DFT results

Calculations on a neutral Sr-on-Zn antisite (Sr(Zn)) in monoclinic Sr2ZnNSb (P2_1/m) (30 atoms per supercell) with DFT (PBEsol) yield a calculated largest spacing between adjacent energy levels near the Fermi level of 0.298 eV and a calculated ε(lowest unoccupied) − ε(highest occupied) of 0.298 eV.

Calculations on a neutral N vacancy (Vac(N)) in rhombohedral V3N2 (R-3c) (40 atoms per supercell) with BEEF-vdW yield a D(E) averaged from about 0.4 eV below to about 0.4 eV above EF of 0.701 states/eV per atom.